Calculated properties

r2SCAN run on amorphous mixed oxide of indium, gallium and zinc in the atomic proportions 2:1:2, H atom (of a hydroxyl; nearest O at 0.975 and 2.15 Å; its O has Ga at 1.86 Å (which has 4 O), Zn at 2.00 Å (4 O)) at interstitial H (charge +1; as a hydroxyl; nearest metals Ga at 2.4 Å, Zn at 2.4 Å, Ga at 2.9 Å, Zn at 3.0 Å and In at 3.3 Å) (remark: such values missed their lab check, which had only other elements; a learned potential made the glass) finished: nuclear quadrupole coupling constant C_Q of ²H = 0.269 MHz, electric-field-gradient (EFG) asymmetry η = 0.07
CCSD(T) with a fixed core hole on r2SCAN+rVV10 geometries run on gaseous acetonitrile (MeCN), C atom (bonded to 3 H and C), isolated molecular species finished: C 1s binding energy shift relative to C bonded to 4 H in gas-phase CH4 = 1.89 eV
ωB97X-D3(BJ) run on transition state of the gas-phase protolysis NiCp(NO) + CH3OH → Ni(CH3O)(NO) + CpH, on the S = 0 spin surface (remark: spin-contaminated) finished: r_Ni–C (breaking bond) = 2.20 Å, Mayer bond order of the breaking Ni–C bond = 0.67, r_H–O (breaking bond) = 1.37 Å, Mayer bond order of the breaking H–O bond = 0.27, d(Ni–O) of the forming bond = 1.88 Å, Ni–O Mayer bond order (forming bond) = 0.58
HSE06 run on Si vacancy near the SiO2/4H-SiC(1-100) interface, in 4H-SiC, d = 5.5 Å from interface 1, site CN = 4 (C) (remark: one site in one model; shallow levels aren't counted; the defect moves or rebonds away from this site) finished: stable charge state at the VBM of 4H-SiC = 2 e, stable defect charge in the n-type limit (EF = E_CBM) of 4H-SiC = -3 e
r2SCAN run on amorphous mixed oxide of indium, gallium and zinc in the atomic proportions 1:4:1, Ga atom (neighbours O at 1.77, 1.83, 1.85 and 2.10 Å; nearest metal Ga at 2.79 Å; 2.94 Å from the defect) at an O vacancy (charge +2; the missing O was bonded to 3 Ga; nearest metals Ga at 2.3 Å, Ga at 2.3 Å, Ga at 2.9 Å, Zn at 3.0 Å and Ga at 3.0 Å) (remark: such values missed their lab check; a learned potential made the glass; includes a lasting rearrangement of the glass) finished: nuclear quadrupole coupling constant C_Q of ⁷¹Ga = 35.2 MHz, electric-field-gradient (EFG) asymmetry η = 0.75
HISS run on C interstitial near the amorphous HfO2/amorphous InGaZn4O7 interface, 1.1 Å into the amorphous InGaZn4O7 from interface 2, bonded to 3 O at charge +4, bonded to 1 In + 2 O at charge 0, Fermi level at the VBM of amorphous InGaZn4O7, against graphite (remark: one site in one model; not converged with the cell's size; an unsure charge correction; its depth differs with its charge; not checked against measurements) finished: E^f (q = +4) = -11.70 eV
r2SCAN run on monoclinic gallium oxide, (V_O–Ca_Ga) defect complex, with the Ga site 4-coordinated by O (⟨d⟩ = 1.84 Å) and the O site 3-coordinated by Ga (⟨d⟩ = 1.91 Å), net spin moment 1 μ_B at q = +2, 0 μ_B at q = +1, q = +1 metastable (remark: one charge would lose its carrier to a band; from an extrapolated curve; such values missed their lab check) finished: reorganization energy in charge state +2, from the optimized geometry of charge state +1 = 0.91 eV, Huang–Rhys factor S for relaxation in charge state +2 from the geometry of charge state +1 = 26
ωB97M-V/SMD//B3LYP-D4 run on HF-mediated Sc–O bond scission in the Sc2O3 model cluster Sc(OH)2(H2O)-OSc(OH)2(H2O) in water, 3 additional explicit H₂O, etchant at 1 mol L⁻¹, path starting with binding of the new group at the metal center (remark: this method missed its lab check; the change with temperature is unreliable; the metal has fewer neighbors than in many solids, so may react far more easily than its film; the metal may hold too few waters; ωB97M-V's barriers on metals are below measured ones; forms with a further bridge, which can be much lower, were left out) finished: maximum Gibbs energy rise from the reactants or any minimum to a later transition state at 80 °C = 44.3 kJ/mol, log10 of the pseudo-first-order Eyring rate constant per bond in s⁻¹ at 80 °C and 1 mol/L etchant = 6.3
HSE06-D3(BJ)//r2SCAN+rVV10 run on Ge(111), with one H on each top Ge atom, etch step (*Ge)Ge(OH)3 + H2O(g) → *GeH + Ge(OH)4(g) (H2O breaking the last Ge-Ge back bond; once the site has reacted with 2 H2O), 1.25 nm² cell (remark: not checked against measurements) finished: adsorption energy of the pre-reaction complex (negative if exothermic) = -0.47 eV
r2SCAN + harmonic transition-state theory run on V_O near the interfaces of SiO2 on polar-terminated GaN, 1.1 Å into the amorphous SiO2 from interface 2, the N face, (000-1), of GaN against SiO2, total charge 0, reaction: Si-Si + H2O → Si-OH + H-Si (remark: one path at one site in one model; an end point may not be fully relaxed; only H's modes are counted; no tunnelling; not checked against measurements) finished: forward-rate isotope ratio, H over D, at T = 125 °C = 4.5, forward-rate isotope ratio, H over D, at T = 400 °C = 2.6
optB88-vdW//rev-vdW-DF2 run on atomic O adsorbed on Si-terminated tetragonal WSi2(112) precovered with 14.5 Si per nm², 1.24 nm² cell (remark: the same calculation in rev-vdW-DF2 missed its lab check on clean surfaces; the surface itself rearranges; the layer rearranges into a lower form than its reference; an adsorbed state may be short-lived; the search may have missed a lower arrangement of the layer) finished: E_form using H2O gas and H2 gas as references = -1.71 eV, adsorption energy difference from the bare surface (positive if weaker) = -0.64 eV
LDA run on HfO2 (polar orthorhombic, No. 29) doped with Sr and Nb on 3.12% and 6.25% of the cation sites respectively, stress-free, single Hf29Nb2SrO64 special quasirandom structure, collective polarization reversal through the nonpolar tetragonal intermediate (remark: not checked against measurements) finished: polarization switching barrier = 63.2 meV per formula unit, total energy change on polarization reversal with the dopant configuration frozen = -5.6 meV per formula unit, Ps along c (ΔP/2) = 56.9 μC/cm2
r2SCAN+rVV10 run on free-standing (011) slab of polar orthorhombic (Pca21) ZrO2 with 10 cation layers, polar axis along c, clean surfaces (remark: not checked against measurements; it may have no barrier to the lower form; only metastable) finished: effective coordination number (ECoN) of cation layer 7 from the positive polar face = 6.3, effective coordination number (ECoN) of cation layer 8 from the positive polar face = 6.6, effective coordination number (ECoN) of cation layer 9 from the positive polar face = 6.1, effective coordination number (ECoN) of cation layer 10 from the positive polar face = 5.3
RPBE ΔSCF on r2SCAN+rVV10 geometries run on bare TiN (100) substrate, C atom (in C5H5; bonded to H and 2 C; C-C 1.39 to 1.43 Å; one of 2 alike) of reacted NiCp2 (split into C5H5Ni (on N) and C5H5 (on Ti)), 0.86 nm⁻² coverage (remark: not checked against measurements; other products may be lower) finished: C 1s BE shift from C with 4 bonded H neighbors in CH4 vapor (WF of the adsorbate-free surface added) = -4.38 eV
ωB97M(2) with measured sublimation enthalpies run on gas–solid reaction Pt(CH3)2(CO)2(g) + HCHO(g) -> Pt(s) + 3 CO(g) + 2 CH4(g) (remark: the same calculation in ωB97M-V missed its lab check) finished: heat of reaction at 298 K (ΔH) = -1.32 eV
r2SCAN ΔSCF on r2SCAN+rVV10 geometries run on surface-hydroxylated m-HfO2(-111) (2.3 OH_t and 2.3 OH_br per nm²), surface Hf atom (bonded to 6 O, and to Cl of the adsorbate; 1.9 Å below the adsorbate-free surface's top heavy atom; one of 2 alike) beside intact adsorbed WCl6, 0.76 nm⁻² coverage (remark: its lab check passed, but had no case like this; its calibration, in a metal, may not carry over; at best metastable, as a reacted form is lower; a bond of the surface opens; less sure for a transition metal in a compound) finished: binding energy Eb of the hafnium 4f7/2 level with respect to the vacuum level of the surface without adsorbates (calibrated to one measured line) = 21.44 eV
HISS run on F_O defect in a-In-Ga-Zn-O with a cation ratio of In:Ga:Zn = 10:1:1, first shell of the O site before the defect is introduced: Ga at 1.84 Å, In at 2.04 and 2.14 Å (remark: a learned potential made the glass; not checked against measurements; one site in one model) finished: Fermi level, counted upwards from the conduction band minimum, at which the ion takes two electrons and parts into a neutral O vacancy and a distant ion (charge +1) = 0.08 eV
r2SCAN with semicore states run on amorphous indium-zinc oxide (5:1 In:Zn), In atom (bonded to 5 O at 2.09 to 2.24 Å), pristine structure from quench run 7 (remark: such values missed their lab check, which had only other elements; a learned potential made the glass) finished: ¹¹⁵In C_Q = -163 MHz
r2SCAN run on a Si dangling bond (backed by two N and one O) with added H near the interface of Si2N2O on Si(001), 3.4 Å into the amorphous Si2N2O from interface 2 (remark: one site in one model; a lower structure may be missing; a form with H as a separate proton is probably lower; not checked against measurements) finished: hydrogen binding energy (positive when bound, relative to the free atom) for a charge-conserving reaction at q = 0 = 3.69 eV, energy gained on binding a free hydrogen atom when the Fermi level lies at the valence band maximum of silicon = 2.34 eV
optB88-vdW//rev-vdW-DF2 run on AlCl3* → AlCl2* + Cl* on the Al-terminated Al3Ta(110) surface with 3.6 N(CH3)2/nm² preadsorbed, A = 1.4 nm² (remark: the same calculation in rev-vdW-DF2 missed its lab check on clean surfaces' barriers; no saddle, and the path may rise further) finished: maximum energy along the proposed reaction path, relative to the adsorbed reactant = 0.91 eV, barrier along the proposed path, relative to the gas-phase reactant = -0.90 eV
RPBE on rescaled r2SCAN geometries run on intermetallic PtAl (P213), freestanding 3.1-nm-thick (110)-oriented thin film, atomic layers: 54, termination: Al on Al/Pt (both surfaces), as-cut outer layer spacing: 0.65 Å, temperature: 300 K, current direction: [1-10] (remark: not checked against measurements) finished: ballistic conductance normalised to width = 11.3 G₀/nm, ballistic conductance per unit cross-sectional area = 0.278 ×10¹⁵ S/m², per-area ballistic conductance ratio (G/A)/(G/A)_bulk = 1.23, conductivity normalised by its bulk value at the same constant τ = 0.986
RPBE//rev-vdW-DF2 run on Rh(CH2CHCH2) adsorbed on Al/Rh-terminated RhAl(110) precovered with 11.9 Al per nm², 1.01 nm² cell (remark: the same calculation in rev-vdW-DF2 missed its lab check on clean surfaces) finished: formation energy with Rh(s), CH4(g) and H2(g) as reference states = 1.35 eV
r2SCAN+rVV10 run on free-standing (010) slab of polar orthorhombic (Pca21) HfO2 with 6 cation layers, polar axis c, 2×1 cell, bare, doped with 2 Al for Hf and 1 O vacancy per 53 Å² cell, dopants in the outermost cation layer at the face with the higher vacuum level before doping (remark: not checked against measurements; the k-mesh can miss a band edge) finished: ionisation energy at the face with the higher vacuum level before doping = 7.81 eV, E_vac − E_VBM at the face with the lower vacuum level before doping = 8.05 eV, electron affinity at the face with the higher vacuum level before doping = 3.48 eV, EA at the face with the lower vacuum level prior to doping = 3.71 eV, calculated energy gap (counting any surface states) = 4.3 eV
optB86b-vdW on r2SCAN geometries run on VN (P-6m2), Pt migration by the interstitial mechanism (remark: not checked against measurements) finished: barrier to long-range 3D migration = 1.16 eV, dissolution energy of Pt at the rate-limiting saddle point (reference: bulk platinum) = 14.83 eV
PBEsol run on bare Mo(110) surface, band of the symmetric C-H stretch of CH3 bonded to O (one mode per cell) at the reacting site before the step OMe* → O* + CH3* (earlier: OMe is adsorbed alone), simulation cell of 1.1 nm² (remark: such values missed their lab check in r2SCAN+rVV10) finished: harmonic vibrational wavenumber ν̃ = 2932 cm⁻¹
HSE06 run on w-aluminum nitride, (Zr_Al–O_N) defect complex, charge -1, spin 1/2, about Cs symmetry, nucleus: Al with 4 N at 1.88 to 1.90 Å, 5.32 Å from the atom with the most spin, mean of 2 alike (remark: the isotropic part lacks core polarization) finished: principal ²⁷Al hyperfine coupling of smallest magnitude = 13.3 MHz, ²⁷Al principal hyperfine constant Aii (middle in magnitude) = 13.3 MHz, largest-magnitude principal component of A(²⁷Al) = 15.9 MHz
r2SCAN-D4/SMD//B3LYP-D4 run on the aqueous cleavage of the Ge-Si bond of Ge(SiH3)3-SiH3 (a cluster model of SiGe) by water (helped by H3PO4), 3 further explicit waters, etchant at 1 mol/L, direct path with no adduct (remark: this method missed its lab check; the change with temperature is unreliable; ωB97M-V's barriers for Ge and SiGe are far above those from measured etch rates) finished: log10 of the pseudo-first-order Eyring rate constant per bond in s⁻¹ at 80 °C and 1 mol/L etchant = -16.9, log10 of the pseudo-first-order Eyring rate constant per bond in s⁻¹ at 160 °C and 1 mol/L etchant = -13.0
r2SCAN run on amorphous indium-zinc oxide (2:1 In:Zn), Zn atom (bonded to 4 O; 3.53 Å from the defect) at interstitial H (charge -1; as a hydroxyl; nearest metals Zn at 2.4 Å, Zn at 2.6 Å, In at 2.7 Å, In at 2.8 Å and In at 2.8 Å) (remark: not checked against measurements; a learned potential made the glass; it may ionize in a larger cell; metals trap two of the electrons, and in HSE06 such forms are almost never as stable as charge +1; without the cell's charged background, about 0.2 eV higher per unit of positive charge; with the core hole its sign may differ) finished: Zn 1s binding energy shift in the initial-state approximation, relative to the Zn mean in the pristine film = -0.19 eV, initial-state ΔBE(Zn 1s) vs. the same atom without the defect = 0.11 eV
r2SCAN run on amorphous mixed oxide of indium, gallium and zinc in the atomic proportions 1:1:4, Zn atom (bonded to 4 O; 3.68 Å from the defect) (the higher in coupling of 2 such) at interstitial H (charge +1; as a hydroxyl; nearest metals Zn at 2.4 Å, Zn at 2.5 Å, Zn at 2.5 Å, Zn at 2.7 Å and In at 3.2 Å) (remark: such values missed their lab check; a learned potential made the glass) finished: zinc-67 quadrupolar coupling C_Q = 14.6 MHz, electric-field-gradient (EFG) asymmetry η = 0.79
LAK with a full core hole on r2SCAN geometries run on amorphous mixed oxide of indium, gallium and zinc in the atomic proportions 2:1:1, O atom (neighbours Ga at 1.87 Å (which has 5 O), In at 2.08 Å (4 O), In at 2.21 Å (5 O); 1.61 Å from the defect) at an O vacancy (charge +2; the missing O was bonded to 2 In, 1 Ga and 1 Zn; nearest metals In at 2.1 Å, Ga at 2.4 Å, In at 2.7 Å, Zn at 2.7 Å and In at 3.5 Å), 1 eV broadening, energies calibrated against the measured ZnO peak (remark: not checked against measurements; a learned potential made the glass) finished: oxygen K-edge photoabsorption cross section at peak 1 of 3 = 1.09 Mb, peak absorption cross section at the oxygen K edge (2nd peak out of 3) = 0.61 Mb, photoabsorption cross-section σ at the 3rd of 3 O K-edge peaks = 0.47 Mb
r2SCAN run on amorphous indium-gallium oxide (1:5 In:Ga), Ga atom (bonded to 4 O; 4.00 Å from the defect) at an O vacancy with one H 4.1 Å away (charge +1; as H on metal; the missing O was bonded to 3 Ga; the metals nearest to the vacant site are Ga at 2.2 Å, Ga at 2.6 Å, Ga at 2.9 Å, Ga at 3.1 Å and Ga at 3.1 Å) (remark: such values missed their lab check; a learned potential made the glass) finished: nuclear quadrupole coupling constant C_Q of ⁷¹Ga = 12.5 MHz, electric-field-gradient (EFG) asymmetry η = 0.59
rev-vdW-DF2//r2SCAN+rVV10 run on SiMe3Cl adsorbed on bare diamond(100), with symmetric dimers (2×1), molecularly adsorbed at 0.99 per nm² (remark: the same calculation in r2SCAN+rVV10 missed its lab check; at best metastable, as a reacted form is lower in r2SCAN+rVV10) finished: adsorbate binding energy Eb (more negative = stronger binding) = -0.42 eV